Calculations on monoclinic Hf2ZrTaTi8 (space group C2/m) with DFT (r2SCAN) yield a mean distance from Zr to its 14 nearest neighbours of 3.080 Å and a mean distance from Ta to its 14 nearest neighbours of 3.033 Å.